DFT results

| compound | space group | case | method | calculated band gap Eg [eV] | experiment |
|---|---|---|---|---|---|
| orthorhombic CFe3 | Cmcm | at 6 GPa | r2SCAN+rVV10 | 0.00 | CFe3 (Pnma) at ambient pressure: band gap 0 eV (a metal, no gap) |
| hexagonal HfMoN4W2 | P-6m2 | +1.5% uniaxial strain along [0001] | PBEsol | 0.00 | - |
| orthorhombic CN3Ti4 | Pmmm | +1.5% biaxial strain in the (001) plane | PBEsol | 0.00 | - |
| trigonal Ga3InS2Se2 | P3m1 | at 4 GPa | optB86b-vdW | 0.99 | - |
| Mg3Sc | Pm-3m | - | PW91 | 0.00 | - |
| rhombohedral Ga2O6Zn3 | R3m | +3% shear strain between [11-20] and [1-100] | LDA | 0.72 | - |
| trigonal InLi2O4Rh | P-3m1 | - | PBE | 0.30 | - |
| CuO | - | nanosheet, on the lattice of SnO | HSEsol | 0.00 | - |
| tetragonal GeO4Sn | P-421m | - | HSE06 | 2.83 | - |
| wurtzite MgTe | P63mc | - | PBEsol0 | 3.99 | band gap 3.49 eV (β, wurtzite, direct) |
| trigonal GaIn3S2Se2 | P3m1 | - | LDA | 0.49 | - |
| orthorhombic Al2As3In2P | Pmm2 | - | HSEsol | 1.61 | - |